First-principles data

Compound	Space group	System	Theory	Remark	Result
gas-phase reaction Ru(C2H5)Cp(CO)2 + Si(OH)(OSiH3)3 → RuCp(OH)(CO)2 + Si(OSiH3)3(CH2CH3)	-	second reactant: a molecular model of a lone silanol; surface modeled: silica	ωB97X-D3(BJ)	-	d(Ru-C) for the reacting bond of reactant 1 2.13 Å; Mayer bond order of the first reactant's reacting ruthenium–carbon bond 0.91; q(Ru) (Hirshfeld, reactant 1) 0.33 e; Si–O bond length (reacting bond, second reactant) 1.63 Å; BO_Mayer(Si–O) of the reacting bond in reactant 2 1.34; Hirshfeld charge q(Si) at the reaction centre of the second reactant 0.61 e
hydroxylated monoclinic HfO₂(1̄11) surface (2.3 terminal OH/nm², 2.3 bridging OH/nm²)	-	surface Hf atom (bonded to 7 O; 1.6 Å below the adsorbate-free surface's top heavy atom) beside reacted SiMe3Cl (split into C3H9Si (on O) and Cl (on Hf)), coverage = 0.76/nm2	r²SCAN ΔSCF on r²SCAN+rVV10 geometries	its lab check passed, but had no case like this; other products may be lower; less sure for a transition metal in a compound	Hf 4f7/2 BE shift from the substrate signal 0.22 eV; initial-state part of BE(Hf 4f7/2) − BE(substrate Hf 4f7/2) 0.10 eV; core-hole screening contribution to the Hf 4f7/2 BE shift relative to the substrate signal 0.12 eV
dissociative ionization of gas-phase RuI(CO)₂ by electron impact to give Ru(CO)₂⁺ + I + 2e⁻	-	-	PBE0-D3(BJ)//ωB97X-D3(BJ)	not checked against measurements	thermochemical threshold at 0 K 10.37 eV
Co at the Σ9 (111)/(-1-15)[1-10] asymmetric tilt grain boundary in fcc Cu	-	most stable site, one solute atom per 1.00 nm²	DFT-r2SCAN	-	shortest Co–Cu interatomic distance involving the solute 2.43 Å; net Bader charge of the Co solute 0.20 e; Hirshfeld spin moment of the Co solute 1.86 Bohr magnetons; Voronoi volume VV of solute Co 11.9 Å^3
the reaction SiCl2OC(CH3)(CHC(CH3)(O))* → SiClOC(CH3)(CHC(CH3)(O))* + Cl* on Si-terminated PtSi(011) (axes b < a < c)	-	-	harmonic transition-state theory on r²SCAN+rVV10//rev-vdW-DF2	the same calculation in rev-vdW-DF2 missed its lab check on barriers; the barrier may be far too high, as the path may not begin at the reactant's lowest pose	base-10 logarithm of the forward reaction rate constant in s⁻¹ at 200 °C 7.4; base-10 logarithm of the forward reaction rate constant in s⁻¹ at 300 °C 8.3; base-10 logarithm of the forward reaction rate constant in s⁻¹ at 400 °C 9.0; log₁₀(k_−1/s⁻¹), reverse step, per site with θ = 1 for each reacting adsorbate, T = 300 °C 4.3
beta-Ga₂O₃	-	Oᵢ center, charge -1, spin 1/2, about Ci symmetry, nucleus: Ga with 4 O at 1.81 to 1.86 Å, 6.06 Å from the atom with the most spin, mean of 2 alike	PBEsol on HSE06 geometries	this charge is never the stable one	⁶⁹Ga quadrupolar coupling constant CQ 16.2 MHz; net spin within the atom's Voronoi cell 0.002 electrons
cyclic adsorbate CH(SiH₃)CHCHCHCH on the Si termination of TiSi(210) (lattice constants a > c > b)	-	-	detailed balance with unit sticking on rev-vdW-DF2	this method missed its lab check on binding energies	log10 of the rate constant for desorption in s⁻¹ at 200 °C 0.7; log10 of the rate constant for desorption in s⁻¹ at 300 °C 3.8; log10 of the rate constant for desorption in s⁻¹ at 400 °C 6.0
acid hydrolysis of the Si–Ge bond in the SiGe cluster model Si(GeH₃)(OH)₂-GeH₃ by aqueous H₃O⁺	-	direct mechanism with no adduct intermediate, 3 additional explicit waters, etchant concentration 1 mol/L	LC-ωPBE-D3(BJ)/SMD//B3LYP-D4	this method missed its lab check; in ωB97M-V/SMD it lies below a neighboring minimum, so is no barrier from that side; probably too high, as the hydronium must stay beside the bond	G(TS2, 2 H transfers) − G(separated reactants) at 25 °C 115.9 kJ mol⁻¹
reaction of H₃PO₄ with Si(OSiH₃)₃–OSiH₃ (model compound for SiO₂) that cleaves the Si–O linkage in aqueous solution	-	1 M etchant, 3 more waters treated explicitly, associative channel	ωB97M-V/SMD//B3LYP-D4	this method missed its lab check; in ωB97M-V/SMD it lies below a neighboring minimum, so is no barrier from that side	Gibbs free energy of the first transition state (Si-O bond formation) relative to the separated reactants at 25 °C 62.7 kJ mol⁻¹; Gibbs free energy change from the isolated reactants to transition state 3 (silicon–oxygen bond scission) at 25 °C 76.1 kJ mol⁻¹
(100)-cut slab of B1-MgO (Fm-3m) with 8 cationic layers and vacuum on both sides	-	2×2 lateral supercell (A = 35 Å²), top and bottom surfaces each carrying 2 HCl	one-shot HSE06 on r²SCAN+rVV10 orbitals and geometries	not checked against measurements	surface energy per unit area (mean of both faces, relative to the crystal and free HCl at 0 K) 0.4 J m⁻²; energy relative to the bulk rock salt (Fm-3m) phase and free HCl at 0 K 50.8 meV per cation; binding energy per adsorbed HCl relative to the pristine film (negative for favorable binding) -0.666 eV
CH₃NCH₂(ads) on NiSi(111) with Ni/Si termination	-	-	detailed balance with unit sticking on rev-vdW-DF2	this method missed its lab check on binding energies	log10 of the rate constant for desorption in s⁻¹ at 200 °C -6.8; log10 of the rate constant for desorption in s⁻¹ at 300 °C -2.4; log10 of the rate constant for desorption in s⁻¹ at 400 °C 0.6
amorphous Si2N2O with 1.7 NH2, 3.4 OH and 3.4 NH per nm²	-	reaction N-H* + Ge2H6 → N-GeH3* + GeH4, 1.18 nm² cell, gas at 10 Pa	transition-state theory on ωB97M-V//r²SCAN+rVV10	not checked against measurements; its edge-sharing tetrahedra may be unusually reactive; one patch of a glass that a learned potential made; the slab has a lower form; with estimated vibrations	lg(k_des/s⁻¹) for gaseous product desorption, T = 250 °C 12.6
the reaction cyclo[C(CH)CCCHCH]* → CHC(C)CHCHC* on Si-terminated NiSi2(111)	-	-	RPBE//rev-vdW-DF2	the saddle has no imaginary mode on a rigid slab	Ea from the adsorbed reactant 1.81 eV
Cl_O defect in a-In-Zn-O (In/Zn = 2/1)	-	-	DD-PBE0	a learned potential made the glass; not checked against measurements; the sites that gave a value needn't be typical	std. dev. of ΔEr among sites (O vacancy filling, reactant ½Cl₂, charge state 0 to +1, Fermi level at the CB minimum) 0.31 eV
a-Al₂O₃ (7.2 OH/nm²)	-	reaction Mo(C6H6)2 → Mo(C6H6)* + C6H6 at a full inhibitor layer of aniline (bound by aniline + OH* → C6H6N* + H2O; 4.5 per nm²), supercell area of 1.11 nm²	optB88-vdW//r²SCAN+rVV10	not checked against measurements; a structure isn't fully relaxed; a surface atom is drawn up, over an unknown barrier; from a constrained structure, not a true saddle; one patch of a glass that a learned potential made; the slab has a lower form	apparent barrier (transition state vs. separated reactants) 8.86 eV; ΔE‡ (from the adsorbed state) 9.58 eV; increase in TS energy caused by the inhibitor, relative to the uninhibited surface, each at its best site 8.24 eV
pair of neutral Pd and Ba atoms in vacuum	-	lowest electronic state found, unrestricted calculation	scalar-relativistic r²SCAN	-	⟨S^2⟩ at 0.8 Å separation 2.03; ⟨S^2⟩ at 0.9 Å separation 0.00; ⟨S^2⟩ at 1 Å separation 0.00; ⟨S^2⟩ at 1.1 Å separation 0.00; ⟨S^2⟩ at 1.2 Å separation 0.00; ⟨S^2⟩ at 1.3 Å separation 0.00
dissociation of CO₂* into CO* and O* on Si-terminated hexagonal MoSi₂(101̄1)	-	-	RPBE//rev-vdW-DF2	not checked against measurements	reaction energy relative to isolated adsorbed species, without coadsorbate interactions -1.23 eV
a-SiO₂ (4.1 OH/nm²)	-	reaction O-H* + MoO2Cl2 → O-MoO2Cl* + HCl at a full inhibitor layer of (dimethylamino)trimethylsilane (bound by SiMe3(NMe2) + H* → SiC3H9* + C2H7N; 2.8 per nm²), less one molecule per cell,, supercell area of 1.45 nm²	rev-vdW-DF2//r²SCAN+rVV10	not checked against measurements; one patch of a glass that a learned potential made; the slab has a lower form	apparent barrier (transition state vs. separated reactants) 0.39 eV; ΔE‡ (from the adsorbed state) 0.74 eV; ΔE_rxn (separated reactants → adsorbed products) -0.05 eV; overall reaction energy, separated reactants to separated products 0.23 eV
TaN	P-6m2	free-standing 1.88 nm thick (0001) film, 13 atomic layers, both faces Ta-terminated	PBEsol on rescaled r²SCAN geometries	this method missed its lab check on elements' work functions	work function Φ 5.17 eV
M-phase (P21/c) Hf₀.₅Zr₀.₅O₂ (1̄11) film with 2 layers of metal ions and vacuum on both sides	-	alternating Hf and Zr planes, 4 O per surface per 44 Å² cell replaced by 2 F each	one-shot HSE06 on r²SCAN+rVV10 orbitals and geometries	not checked against measurements; it may have no barrier to the lower form; only metastable; the k-mesh can miss a band edge	electron affinity from the bulk band edge for the surface with the higher vacuum level 5.51 eV; E_vac − E_CBM(bulk) at the face with the lower vacuum level 4.96 eV
reaction cyclo[CCCHCHCH]* → CHCHCHCC* on Al-terminated RuAl(100) precovered with 5.6 Cl per nm²	-	A = 1.07 nm²	rev-vdW-DF2	this method missed its lab check on clean surfaces' barriers; the layer rearranges into a higher form than its reference, and a lower one may exist; the search may have missed a lower arrangement of the layer	Ea from the adsorbed reactant 1.71 eV
the gas-phase dissociation GeH2(NCMe)⁺ → GeH2⁺ (as loosely held pieces) + MeCN	-	NCMe: acetonitrile	ωB97M-V//ωB97X-D3(BJ)	not checked against measurements	dissociation energy D_0 2.28 eV
surface reaction MoCl₄_ads → MoCl₃_ads + Cl_ads on Mo(110) with 3.6 × 10¹⁴ cm⁻² of preadsorbed C₂H₅	-	A = 1.12 nm²	optB88-vdW//rev-vdW-DF2	the same calculation in rev-vdW-DF2 missed its lab check on clean surfaces' barriers; further bonds break past the saddle	TS energy vs. gas-phase reactant -4.57 eV; ΔEa,app (covered − clean), with gas-phase reference states 0.91 eV
Si-terminated fluorite CoSi2(111) / C54 TiSi2(001) junction	-	bottom-to-top sequence, commensurate at 7:4 surface unit cells, largest strain 2.3%, close-packed rows of consecutive crystals misoriented by 10°, indexed with a < b < c	DFT-PBEsol	the same calculation in r2SCAN missed its lab check; an idealized interface	TiSi₂-on-CoSi₂ work of adhesion 2.63 J m⁻²